Relaxed structures from a DFT study of these cases:
- C on O's site with added H near the interface of amorphous Al2O3 on bixbyite In2O3(001)
- C on O's site near the interface of amorphous Al2O3 on bixbyite In2O3(001)

They can include metastable forms and reference structures, such as a clean host or a free molecule. Learned potentials proposed many of the starting structures, and made any amorphous part.

A periodic cell (Al44CIn48O137, charge +2), relaxed in r2SCAN:
230
Lattice="10.1571 0 0 0 10.1571 0 0 0 26.5713" pbc="T T T"
O 6.519 4.092 0.074
O 1.96 4.524 0.302
O 3.876 9.479 0.339
In 2.664 7.79 0.965
In 7.872 2.72 1.105
In 0.076 4.977 1.096
In 0.2 9.846 1.068
In 5.285 0.584 1.243
In 7.597 7.769 1.151
In 2.701 2.791 1.252
In 5.338 5.45 1.26
O 9.303 1.263 2.071
O 1.193 6.458 2.133
O 6.302 9.114 2.126
O 4.207 4.039 2.217
O 3.997 6.804 2.333
O 1.711 9.188 2.403
O 3.66 1.344 2.539
O 8.73 4.148 2.472
O 6.784 6.352 2.518
O 9.067 8.679 2.463
O 6.501 1.762 2.603
O 1.362 3.647 2.686
In 7.816 0.14 3.312
In 2.65 5.259 3.307
In 0.471 7.776 3.644
In 9.966 2.684 3.674
In 5.509 7.774 3.661
In 4.915 2.686 3.755
In 2.656 0.166 3.983
In 7.782 5.235 4.049
O 3.994 8.74 4.745
O 1.339 1.71 4.82
O 6.436 3.687 4.817
O 9.096 6.819 4.785
O 6.781 9.206 4.843
O 8.734 1.279 4.855
O 3.648 4.148 4.89
O 1.72 6.366 4.869
O 9.196 4.039 5.248
O 6.311 6.449 5.222
O 1.242 9.12 5.197
O 4.093 1.347 5.269
In 0.146 0.503 6.203
In 2.675 2.715 6.201
In 7.77 2.702 6.21
In 5.211 4.91 6.213
In 0.147 5.595 6.195
In 2.662 7.792 6.193
In 7.746 7.787 6.185
In 5.219 9.975 6.189
O 6.33 1.366 7.174
O 1.252 4.055 7.185
O 4.093 6.454 7.16
O 9.176 9.126 7.154
O 6.786 4.128 7.544
O 8.72 6.366 7.533
O 3.635 9.217 7.535
O 1.707 1.292 7.571
O 9.102 1.732 7.628
O 1.328 6.83 7.628
O 6.405 8.756 7.611
O 4.012 3.672 7.653
In 7.747 0.167 8.368
In 2.671 5.256 8.374
In 0.487 2.707 8.73
In 5.563 2.708 8.735
In 4.857 7.8 8.712
In 9.939 7.792 8.72
In 2.674 0.183 9.083
In 7.762 5.242 9.058
O 6.405 6.822 9.823
O 6.795 1.276 9.941
O 4.025 1.748 9.911
O 9.111 3.664 9.855
O 3.625 6.386 9.901
O 1.317 8.774 9.869
O 8.704 9.215 9.909
O 1.708 4.15 9.953
O 6.353 4.05 10.295
O 9.177 6.439 10.299
O 4.078 9.165 10.313
O 1.248 1.384 10.358
In 7.773 2.698 11.246
In 0.141 4.907 11.246
In 5.215 5.6 11.207
In 2.669 7.813 11.238
In 7.725 7.772 11.238
In 0.091 9.993 11.25
In 5.223 0.53 11.277
In 2.683 2.747 11.271
O 4.125 4.069 12.205
O 6.282 9.116 12.226
O 1.246 6.443 12.258
O 9.184 1.351 12.382
O 8.752 4.106 12.59
O 6.78 6.3 12.605
O 4.027 6.851 12.587
O 9.079 8.731 12.6
O 6.435 1.8 12.681
O 1.615 9.215 12.668
O 3.644 1.407 12.763
O 1.39 3.698 12.759
In 7.693 0.086 13.402
In 2.711 5.369 13.39
In 4.916 2.82 13.788
In 9.988 2.773 13.804
In 0.431 7.753 13.769
In 5.618 7.634 13.857
In 2.622 0.196 14.089
In 7.839 5.213 14.118
O 9.033 6.744 14.733
O 3.846 4.455 14.861
C 3.966 8.725 14.928
O 7.077 8.895 14.894
O 1.093 1.437 15.065
O 6.577 3.574 15.093
O 1.951 6.862 15.08
O 8.525 1.269 15.177
O 5.6 1.186 15.29
O 9.255 3.998 15.35
O 6.258 6.233 15.431
O 9.89 9.028 15.59
Al 8.365 8.049 15.689
Al 7.068 2.004 15.797
Al 9.957 0.547 15.938
O 4.081 8.693 16.172
O 1.583 3.868 16.341
Al 6.04 4.771 16.316
Al 3.166 4.68 16.445
Al 4.67 0.291 16.459
O 3.291 1.26 16.632
Al 10.117 4.629 16.713
Al 1.814 2.111 16.824
Al 1.649 7.066 16.8
O 4.678 3.97 17.179
O 0.141 6.286 17.277
O 7.502 4.894 17.406
O 0.432 1.125 17.518
O 8.225 7.877 17.459
O 7.208 2.049 17.569
O 2.886 6.016 17.599
O 5.71 9.83 17.697
O 1.317 8.425 17.936
O 9.711 3.83 18.317
Al 7.74 6.398 18.317
Al 7.938 3.451 18.433
O 2.347 2.862 18.49
Al 9.792 7.927 18.498
Al 4.11 3.124 18.623
Al 6.506 0.818 18.832
Al 5.664 8.37 18.834
O 3.972 8.027 19.003
O 6.2 6.663 19.089
Al 0.598 0.706 19.275
Al 2.417 8.716 19.341
O 4.916 1.72 19.376
Al 1.002 3.605 19.422
Al 3.222 6.183 19.45
O 9.601 9.486 19.537
O 8.938 6.763 19.605
O 2.292 0.26 19.728
O 6.819 3.894 19.69
O 4.224 4.551 19.666
O 6.667 9.415 19.831
O 7.692 1.453 20.054
O 0.234 2.187 20.206
O 1.818 4.923 20.233
O 1.927 7.318 20.271
Al 5.893 5.353 20.498
Al 3.9 0.988 20.808
Al 8.188 9.806 20.754
Al 6.476 2.602 20.966
O 4.311 6.379 21.092
Al 3.691 4.185 21.439
Al 8.562 6.738 21.366
O 3.066 2.462 21.495
Al 9.262 2.275 21.639
O 5.516 1.258 21.749
O 7.212 5.708 21.668
Al 1.609 6.16 21.688
O 3.689 9.52 21.747
O 5.425 3.978 21.778
O 7.921 8.347 21.858
O 9.163 0.531 22.032
O 7.76 3.003 22.099
O 10.027 6.075 22.097
Al 3.989 7.745 22.2
O 0.153 3.387 22.547
O 2.503 4.684 22.651
O 2.398 7.355 22.848
O 1.477 0.982 22.949
Al 1.828 2.856 22.851
Al 6.895 4.274 23.092
Al 2.913 0.002 23.215
Al 0.004 0.071 23.432
Al 6.932 8.302 23.392
Al 5.717 1.201 23.502
Al 9.951 4.924 23.494
O 5.201 7.782 23.488
O 0.1 8.56 23.952
O 6.901 10.044 23.981
O 4.09 0.932 24.116
O 6.136 2.767 24.142
O 6.098 5.444 24.148
O 8.388 4.678 24.175
O 7.935 7.366 24.461
O 1.673 3.176 24.615
O 0.871 5.865 24.589
Al 1.742 7.709 24.558
O 2.483 9.355 24.661
O 9.494 1.075 24.783
Al 4.817 6.382 24.912
Al 2.342 4.897 25.212
O 4.117 4.604 25.326
Al 7.45 5.777 25.311
Al 7.925 0.378 25.386
O 3.122 6.818 25.448
Al 9.43 7.777 25.414
Al 0.479 2.268 25.59
Al 5.275 3.284 25.59
Al 3.223 0.486 25.761
O 6.002 6.759 26.294
O 0.869 8.082 26.321
O 8.6 9.169 26.307
O 4.223 2.023 26.429
O 1.597 1.181 26.527
O 6.924 1.225 26.489
O 9.59 3.259 26.539
O 8.782 6.348 26.557

A periodic cell (Al44CIn48O137, charge +2), relaxed in r2SCAN:
230
Lattice="10.1571 0 0 0 10.1571 0 0 0 26.5713" pbc="T T T"
O 6.512 4.081 0.076
O 1.954 4.519 0.299
O 3.871 9.474 0.343
In 2.663 7.78 0.955
In 7.868 2.714 1.099
In 0.07 4.977 1.078
In 7.586 7.762 1.141
In 0.196 9.833 1.057
In 5.281 0.58 1.239
In 2.697 2.786 1.242
In 5.329 5.443 1.25
O 9.304 1.253 2.07
O 1.189 6.449 2.135
O 6.299 9.109 2.127
O 4.202 4.035 2.217
O 3.993 6.801 2.336
O 1.708 9.181 2.403
O 3.661 1.343 2.54
O 8.732 4.143 2.468
O 6.778 6.346 2.517
O 9.062 8.669 2.46
O 6.501 1.758 2.606
O 1.369 3.64 2.688
In 7.817 0.135 3.302
In 2.648 5.256 3.299
In 0.474 7.776 3.636
In 4.918 2.687 3.747
In 9.969 2.679 3.66
In 5.508 7.77 3.653
In 2.657 0.165 3.974
In 7.787 5.236 4.039
O 4.001 8.74 4.75
O 1.344 1.711 4.817
O 6.44 3.693 4.813
O 9.103 6.818 4.787
O 6.787 9.206 4.843
O 8.738 1.276 4.85
O 3.656 4.158 4.893
O 1.731 6.369 4.872
O 9.205 4.041 5.243
O 6.315 6.454 5.227
O 1.249 9.119 5.198
O 4.096 1.351 5.269
In 0.153 0.506 6.19
In 2.683 2.723 6.192
In 7.778 2.707 6.193
In 5.218 4.916 6.21
In 0.16 5.596 6.187
In 2.672 7.794 6.19
In 7.754 7.79 6.178
In 5.227 9.979 6.178
O 6.339 1.373 7.163
O 1.269 4.066 7.182
O 4.107 6.46 7.194
O 9.188 9.129 7.151
O 6.802 4.136 7.537
O 8.739 6.376 7.537
O 3.645 9.219 7.538
O 1.716 1.298 7.564
O 9.111 1.739 7.62
O 1.349 6.833 7.636
O 6.414 8.762 7.611
O 4.022 3.686 7.656
In 7.757 0.176 8.347
In 2.692 5.27 8.387
In 0.5 2.716 8.71
In 5.583 2.719 8.72
In 4.866 7.817 8.718
In 9.96 7.8 8.714
In 7.783 5.248 9.048
In 2.679 0.188 9.073
O 9.134 3.676 9.843
O 6.416 6.837 9.825
O 6.815 1.28 9.929
O 4.04 1.752 9.883
O 1.721 4.169 9.939
O 1.33 8.781 9.878
O 8.71 9.224 9.895
O 3.644 6.401 9.977
O 1.259 1.394 10.346
O 6.382 4.063 10.283
O 9.199 6.452 10.309
O 4.092 9.175 10.32
In 7.805 2.71 11.23
In 2.708 2.764 11.235
In 0.161 4.909 11.242
In 5.253 5.612 11.214
In 7.732 7.793 11.214
In 0.079 10.018 11.227
In 5.239 0.548 11.257
In 2.695 7.841 11.272
O 4.141 4.109 12.16
O 1.284 6.447 12.283
O 6.27 9.129 12.262
O 9.197 1.363 12.387
O 6.449 1.828 12.637
O 8.785 4.108 12.59
O 6.815 6.287 12.588
O 9.039 8.762 12.586
O 3.667 1.408 12.714
O 1.406 3.684 12.715
O 1.575 9.18 12.657
O 4.035 6.992 12.791
In 7.679 0.139 13.424
In 2.737 5.322 13.396
In 0.36 7.735 13.7
In 4.939 2.81 13.783
In 10.037 2.783 13.823
In 5.73 7.637 13.85
In 2.595 0.22 14.011
In 7.853 5.176 14.13
O 9.007 6.755 14.705
O 3.872 4.312 14.81
O 7.075 8.886 14.906
O 1.133 1.434 15.043
O 6.61 3.63 15.085
O 5.754 1.22 15.195
O 8.582 1.256 15.183
O 1.978 6.163 15.274
O 9.269 4.005 15.358
O 6.174 6.272 15.417
O 9.941 8.998 15.533
C 3.581 9.164 15.579
Al 8.39 8.053 15.711
Al 7.163 2.082 15.791
Al 10.028 0.527 15.925
O 3.003 8.27 16.177
Al 4.816 0.313 16.34
Al 3.032 4.827 16.296
Al 5.973 4.799 16.311
O 1.579 3.78 16.39
O 3.462 1.355 16.651
Al 0.022 4.65 16.705
Al 1.71 7.077 16.839
Al 1.906 2.084 16.873
O 4.602 4.066 17.143
O 0.124 6.33 17.26
O 7.459 4.918 17.38
O 0.503 1.067 17.504
O 8.213 7.886 17.461
O 7.213 2.071 17.558
O 5.734 9.788 17.645
O 2.828 5.963 17.711
O 1.266 8.41 18.03
O 9.707 3.856 18.311
Al 7.716 6.4 18.317
Al 7.933 3.487 18.418
Al 9.776 7.902 18.523
O 2.342 2.798 18.55
Al 4.094 3.14 18.558
Al 6.483 0.813 18.815
Al 5.639 8.367 18.84
O 3.954 8.04 19.01
O 6.181 6.666 19.091
Al 0.592 0.677 19.28
O 4.917 1.735 19.358
Al 0.994 3.585 19.424
Al 2.398 8.69 19.393
Al 3.208 6.142 19.478
O 9.561 9.484 19.548
O 8.91 6.744 19.613
O 6.825 3.906 19.688
O 4.22 4.52 19.678
O 2.28 0.24 19.763
O 6.623 9.421 19.834
O 7.667 1.44 20.045
O 0.203 2.169 20.193
O 1.814 4.875 20.285
O 1.939 7.284 20.325
Al 5.873 5.341 20.502
Al 3.882 0.978 20.788
Al 8.154 9.808 20.751
Al 6.457 2.591 20.945
O 4.314 6.366 21.096
Al 3.67 4.146 21.436
Al 8.543 6.725 21.374
O 3.051 2.431 21.518
Al 9.243 2.263 21.632
O 5.499 1.245 21.739
O 7.191 5.698 21.681
Al 1.602 6.129 21.72
O 5.411 3.958 21.78
O 3.68 9.5 21.754
O 7.896 8.338 21.854
O 9.135 0.523 22.038
O 7.742 2.991 22.089
O 10.011 6.06 22.107
Al 3.976 7.728 22.2
O 0.14 3.365 22.554
O 2.508 4.658 22.686
Al 1.816 2.832 22.86
O 2.398 7.326 22.875
O 1.458 0.961 22.958
Al 6.876 4.261 23.081
Al 2.902 10.147 23.214
Al 10.14 0.057 23.428
Al 6.914 8.289 23.389
Al 5.701 1.191 23.489
Al 9.931 4.904 23.497
O 5.186 7.764 23.497
O 0.091 8.547 23.953
O 6.881 10.03 23.983
O 4.078 0.923 24.118
O 6.127 2.749 24.143
O 8.371 4.658 24.177
O 6.081 5.423 24.156
O 7.922 7.352 24.456
O 1.665 3.15 24.626
O 0.855 5.844 24.596
Al 1.736 7.7 24.564
O 2.476 9.345 24.665
O 9.481 1.056 24.79
Al 4.805 6.378 24.908
Al 2.331 4.874 25.199
O 4.107 4.597 25.341
Al 7.438 5.762 25.305
Al 7.908 0.363 25.382
Al 9.419 7.763 25.406
O 3.114 6.813 25.465
Al 0.467 2.246 25.591
Al 5.269 3.279 25.583
Al 3.218 0.475 25.757
O 5.995 6.754 26.295
O 0.855 8.07 26.326
O 8.586 9.153 26.304
O 4.218 2.015 26.43
O 1.589 1.167 26.534
O 6.922 1.21 26.499
O 9.586 3.247 26.541
O 8.772 6.335 26.554

A periodic cell (Al44CIn48O137, net moment 2 μB), relaxed in r2SCAN:
230
Lattice="10.1571 0 0 0 10.1571 0 0 0 26.5713" pbc="T T T"
O 6.581 4.024 0.109
O 1.966 4.534 0.193
O 3.873 9.41 0.321
In 2.647 7.72 0.917
In 0.096 4.935 1.019
In 7.883 2.666 1.128
In 7.589 7.709 1.128
In 0.203 9.792 1.064
In 5.267 0.532 1.242
In 2.711 2.798 1.171
In 5.291 5.389 1.162
O 9.303 1.209 2.085
O 1.179 6.411 2.113
O 6.302 9.066 2.111
O 4.199 4.001 2.21
O 3.983 6.755 2.283
O 9.058 8.625 2.45
O 1.71 9.125 2.392
O 3.641 1.317 2.512
O 8.754 4.123 2.462
O 6.748 6.291 2.48
O 6.49 1.71 2.611
O 1.368 3.61 2.627
In 7.813 0.095 3.308
In 2.642 5.22 3.281
In 0.468 7.731 3.629
In 5.492 7.723 3.625
In 4.899 2.654 3.737
In 9.973 2.664 3.654
In 2.644 0.137 3.955
In 7.769 5.205 4.018
O 3.985 8.701 4.715
O 8.726 1.257 4.845
O 1.334 1.69 4.8
O 6.423 3.662 4.802
O 1.715 6.333 4.85
O 9.083 6.79 4.773
O 6.766 9.169 4.824
O 3.637 4.123 4.88
O 4.077 1.317 5.249
O 9.189 4.015 5.234
O 6.298 6.42 5.202
O 1.23 9.096 5.181
In 0.135 0.484 6.193
In 2.668 2.692 6.196
In 7.757 2.685 6.199
In 5.2 4.888 6.209
In 0.134 5.571 6.19
In 2.653 7.765 6.181
In 7.73 7.763 6.175
In 5.208 9.949 6.17
O 9.155 9.111 7.136
O 6.31 1.354 7.153
O 1.248 4.038 7.178
O 4.082 6.433 7.165
O 1.693 1.278 7.545
O 6.78 4.118 7.537
O 8.705 6.349 7.524
O 3.62 9.2 7.503
O 9.091 1.723 7.617
O 4.003 3.66 7.645
O 1.313 6.803 7.607
O 6.388 8.738 7.593
In 7.723 0.164 8.361
In 2.661 5.242 8.397
In 0.469 2.71 8.727
In 5.556 2.709 8.748
In 4.838 7.792 8.718
In 9.921 7.777 8.714
In 2.654 0.165 9.063
In 7.743 5.248 9.071
O 6.388 6.828 9.819
O 1.3 8.759 9.808
O 6.783 1.293 9.922
O 3.994 1.74 9.885
O 9.097 3.673 9.856
O 3.61 6.383 9.927
O 8.68 9.212 9.891
O 1.681 4.15 9.961
O 1.222 1.384 10.305
O 6.342 4.074 10.297
O 9.166 6.441 10.304
O 4.062 9.152 10.279
In 2.641 7.809 11.247
In 0.065 10.015 11.216
In 5.177 0.537 11.271
In 2.652 2.712 11.286
In 7.772 2.733 11.262
In 0.12 4.902 11.291
In 5.217 5.63 11.265
In 7.697 7.79 11.252
O 4.096 4.066 12.142
O 6.251 9.149 12.206
O 1.205 6.445 12.336
O 9.184 1.394 12.381
O 1.627 9.256 12.504
O 6.415 1.822 12.617
O 8.74 4.136 12.64
O 6.768 6.384 12.618
O 9.062 8.774 12.584
O 3.987 6.883 12.662
O 3.609 1.355 12.761
O 1.354 3.643 12.76
In 7.678 0.15 13.36
In 2.699 5.295 13.409
In 4.91 2.793 13.767
In 0.393 7.817 13.796
In 9.984 2.771 13.927
In 5.516 7.772 13.927
In 2.525 0.099 14.105
In 7.87 5.33 14.157
O 3.868 4.271 14.807
O 7.03 9.034 14.844
O 8.93 6.978 14.874
O 6.678 3.621 15.057
O 1.027 1.323 15.202
O 5.654 1.298 15.19
O 8.575 1.289 15.2
C 3.934 8.873 15.223
O 2.037 6.089 15.332
O 6.141 6.21 15.304
O 9.363 4.194 15.362
Al 7.105 2.06 15.782
Al 8.039 8.117 15.882
O 3.407 8.104 16.124
Al 4.663 0.328 16.236
Al 9.869 0.536 16.209
Al 3.087 4.814 16.312
Al 6.003 4.771 16.256
O 1.604 3.81 16.453
Al 0.113 4.812 16.729
O 9.305 9.104 16.73
O 3.417 1.394 16.765
Al 1.935 7.162 16.793
Al 1.87 2.119 16.934
O 4.652 4.061 17.152
O 0.215 6.535 17.253
O 7.47 4.887 17.368
O 7.202 7.704 17.369
O 7.294 2.083 17.546
O 5.652 9.942 17.551
O 0.476 1.22 17.663
O 2.954 5.988 17.734
O 1.494 8.565 17.89
Al 9.916 8.122 18.269
Al 8.014 3.5 18.404
O 9.778 4.014 18.384
Al 7.576 6.331 18.365
Al 5.888 8.355 18.502
O 2.357 2.876 18.635
Al 4.112 3.162 18.578
Al 6.505 0.838 18.74
O 4.177 8.109 18.939
O 6.078 6.522 19.236
Al 2.594 8.771 19.247
Al 0.698 0.749 19.376
O 4.989 1.795 19.4
Al 3.668 6.333 19.373
O 8.866 6.966 19.427
Al 1.046 3.657 19.536
O 6.804 9.395 19.602
O 9.722 9.516 19.571
O 6.924 3.894 19.704
O 4.243 4.538 19.712
O 2.405 0.28 19.774
O 7.692 1.426 20.024
O 2.118 7.301 20.103
O 0.248 2.226 20.269
Al 5.927 5.267 20.555
O 1.843 4.78 20.659
Al 8.215 9.849 20.653
Al 3.944 1.01 20.791
Al 6.513 2.557 20.922
O 4.355 6.341 21.168
Al 8.508 6.819 21.22
O 3.101 2.429 21.546
Al 3.655 4.215 21.514
Al 1.529 6.362 21.465
O 5.562 1.21 21.745
Al 9.333 2.289 21.712
O 7.266 5.706 21.674
O 5.465 3.931 21.783
O 7.872 8.396 21.794
O 3.738 9.487 21.757
O 9.172 0.531 22.025
O 9.99 6.172 21.967
O 7.796 2.975 22.098
Al 4.012 7.726 22.203
O 0.243 3.405 22.623
O 2.368 7.316 22.747
O 1.478 0.931 22.943
Al 1.931 2.804 22.951
Al 6.908 4.235 23.07
O 2.854 4.449 23.105
Al 2.929 10.133 23.186
Al 6.939 8.298 23.348
Al 0.002 0.032 23.405
Al 9.945 4.989 23.385
Al 5.721 1.175 23.489
O 5.218 7.755 23.502
O 0.109 8.523 23.923
O 6.896 10.015 23.988
O 4.095 0.895 24.116
O 8.414 4.684 24.127
O 6.1 5.392 24.141
O 6.159 2.725 24.158
O 7.947 7.361 24.418
O 0.893 5.835 24.492
Al 1.748 7.632 24.488
O 2.504 9.285 24.615
O 1.732 2.986 24.719
O 9.486 1.011 24.778
Al 4.857 6.372 24.899
Al 2.442 4.781 25.035
Al 7.481 5.773 25.255
O 3.151 6.766 25.333
Al 7.917 0.331 25.385
Al 9.444 7.751 25.384
Al 0.468 2.171 25.609
Al 5.342 3.22 25.632
O 4.232 4.603 25.587
Al 3.216 0.416 25.74
O 6.055 6.748 26.27
O 0.884 8.023 26.285
O 8.611 9.124 26.303
O 4.236 1.955 26.425
O 6.925 1.171 26.504
O 8.803 6.316 26.512
O 1.581 1.073 26.555
O 9.592 3.176 26.551

A periodic cell (Al44CIn48O137, charge -1, net moment 1 μB), relaxed in r2SCAN:
230
Lattice="10.1571 0 0 0 10.1571 0 0 0 26.5713" pbc="T T T"
O 6.588 4.024 0.098
O 1.964 4.52 0.18
O 3.878 9.4 0.319
In 2.647 7.713 0.919
In 0.102 4.927 1.022
In 7.888 2.663 1.129
In 7.593 7.701 1.131
In 0.206 9.785 1.067
In 5.269 0.527 1.246
In 2.716 2.795 1.172
In 5.299 5.387 1.168
O 9.308 1.206 2.082
O 1.183 6.406 2.116
O 6.307 9.062 2.111
O 4.204 3.996 2.205
O 3.988 6.753 2.283
O 9.062 8.62 2.448
O 1.716 9.121 2.392
O 3.645 1.315 2.512
O 8.758 4.121 2.46
O 6.754 6.288 2.481
O 6.495 1.709 2.608
O 1.372 3.61 2.622
In 7.819 0.093 3.314
In 2.646 5.22 3.29
In 0.473 7.73 3.636
In 5.495 7.726 3.635
In 4.906 2.655 3.742
In 9.979 2.666 3.659
In 2.648 0.14 3.961
In 7.779 5.209 4.024
O 3.989 8.709 4.722
O 8.733 1.259 4.846
O 1.341 1.695 4.804
O 6.43 3.667 4.802
O 9.087 6.796 4.783
O 6.772 9.173 4.832
O 3.643 4.127 4.878
O 1.719 6.337 4.86
O 9.199 4.021 5.235
O 6.308 6.428 5.205
O 1.231 9.101 5.182
O 4.082 1.323 5.254
In 0.139 0.486 6.201
In 2.672 2.7 6.205
In 7.764 2.691 6.204
In 5.204 4.9 6.21
In 0.136 5.581 6.207
In 2.656 7.776 6.19
In 7.738 7.77 6.191
In 5.215 9.958 6.183
O 6.322 1.361 7.161
O 1.253 4.049 7.188
O 4.091 6.449 7.169
O 9.168 9.115 7.167
O 6.788 4.134 7.538
O 8.714 6.36 7.544
O 3.624 9.207 7.52
O 1.693 1.283 7.555
O 9.094 1.727 7.621
O 4.006 3.679 7.644
O 1.319 6.827 7.63
O 6.396 8.749 7.607
In 7.738 0.166 8.383
In 2.671 5.263 8.4
In 0.466 2.713 8.731
In 5.569 2.728 8.739
In 4.847 7.801 8.734
In 9.928 7.787 8.754
In 2.656 0.171 9.076
In 7.737 5.267 9.085
O 4.011 1.748 9.849
O 6.399 6.85 9.843
O 6.802 1.313 9.927
O 9.097 3.681 9.858
O 3.621 6.395 9.943
O 1.307 8.765 9.892
O 8.69 9.222 9.939
O 1.674 4.178 9.961
O 1.232 1.387 10.327
O 6.339 4.087 10.31
O 9.166 6.454 10.335
O 4.059 9.166 10.307
In 5.214 0.552 11.249
In 2.679 2.763 11.23
In 7.776 2.745 11.269
In 0.109 4.902 11.294
In 5.234 5.661 11.3
In 2.665 7.817 11.281
In 7.698 7.798 11.31
In 0.079 10.019 11.269
O 4.104 4.094 12.158
O 6.257 9.167 12.216
O 9.188 1.392 12.404
O 1.212 6.436 12.352
O 3.663 1.457 12.648
O 6.442 1.833 12.645
O 8.739 4.147 12.643
O 6.761 6.402 12.65
O 3.954 6.863 12.696
O 9.102 8.773 12.663
O 1.605 9.233 12.665
O 1.361 3.621 12.767
In 7.67 0.137 13.378
In 2.67 5.265 13.417
In 4.953 2.844 13.764
In 0.477 7.77 13.812
In 9.97 2.76 13.925
In 2.667 0.27 14.009
In 5.326 7.862 14.07
In 7.874 5.366 14.155
O 3.935 4.402 14.818
O 9.014 7.013 14.88
O 6.991 9.033 14.867
O 6.667 3.602 15.066
O 1.069 1.239 15.209
O 5.549 1.288 15.232
O 8.561 1.298 15.221
C 3.679 8.995 15.246
O 9.378 4.21 15.328
O 6.19 6.247 15.326
O 1.711 5.868 15.416
O 2.413 8.266 15.412
Al 7.042 2.015 15.8
Al 8.039 8.119 15.868
Al 9.873 0.549 16.216
Al 5.983 4.778 16.241
Al 4.542 0.275 16.31
Al 3.096 4.788 16.329
O 1.665 3.718 16.471
Al 0.276 4.913 16.537
O 9.339 9.099 16.683
Al 1.855 7.207 16.753
O 3.525 1.524 17.032
Al 1.885 2.082 17.042
O 4.644 4.06 17.152
O 7.447 4.894 17.342
O 0.188 6.572 17.298
O 7.244 7.724 17.384
O 5.702 9.966 17.535
O 7.307 2.083 17.556
O 3.069 6.126 17.585
O 0.472 1.189 17.687
O 1.489 8.572 17.942
O 9.796 4.036 18.343
Al 9.901 8.124 18.283
Al 8.049 3.532 18.354
Al 7.558 6.318 18.355
Al 4.074 3.039 18.501
Al 5.905 8.391 18.464
Al 6.529 0.839 18.748
O 2.306 2.862 18.711
O 4.194 8.165 18.89
O 5.998 6.479 19.157
Al 3.807 6.348 19.288
Al 2.599 8.752 19.272
Al 0.691 0.734 19.408
O 5.021 1.782 19.44
O 8.821 6.959 19.443
Al 0.981 3.664 19.535
O 6.802 9.378 19.611
O 9.705 9.502 19.586
O 6.959 3.883 19.686
O 4.215 4.499 19.659
O 2.396 0.261 19.807
O 7.693 1.395 20.053
O 2.188 7.244 20.085
O 0.208 2.214 20.273
Al 5.921 5.224 20.524
O 1.81 4.736 20.682
Al 8.201 9.832 20.672
Al 3.957 0.987 20.807
Al 6.498 2.538 20.902
O 4.399 6.332 21.131
Al 8.499 6.803 21.228
Al 1.544 6.333 21.444
Al 3.624 4.182 21.457
O 3.101 2.393 21.555
Al 9.304 2.27 21.715
O 5.449 3.907 21.75
O 7.248 5.691 21.651
O 5.567 1.184 21.761
O 7.862 8.379 21.808
O 3.746 9.459 21.757
O 9.165 0.511 22.042
O 9.994 6.162 21.956
O 7.773 2.961 22.097
Al 4.022 7.693 22.183
O 0.227 3.375 22.633
O 2.374 7.294 22.731
O 1.482 0.906 22.945
Al 1.927 2.788 22.941
Al 6.893 4.227 23.053
O 2.854 4.432 23.081
Al 2.935 10.107 23.186
Al 0.007 0.016 23.412
Al 9.944 4.973 23.372
Al 6.93 8.286 23.358
Al 5.723 1.163 23.499
O 5.212 7.739 23.5
O 0.109 8.503 23.921
O 6.895 10.002 24.001
O 4.098 0.87 24.121
O 8.407 4.679 24.109
O 6.096 5.382 24.131
O 6.151 2.718 24.156
O 7.944 7.348 24.421
O 0.894 5.817 24.481
Al 1.749 7.611 24.478
O 2.503 9.264 24.615
O 1.74 2.97 24.71
O 9.492 0.996 24.784
Al 4.853 6.355 24.895
Al 2.444 4.765 25.02
Al 7.477 5.755 25.252
O 3.148 6.747 25.321
Al 7.922 0.321 25.391
Al 9.444 7.735 25.385
Al 0.474 2.163 25.607
Al 5.342 3.212 25.632
O 4.23 4.589 25.577
Al 3.217 0.402 25.739
O 6.051 6.736 26.264
O 0.884 8.005 26.283
O 8.613 9.111 26.302
O 4.24 1.946 26.424
O 1.587 1.062 26.55
O 6.929 1.168 26.503
O 9.595 3.17 26.544
O 8.802 6.301 26.509
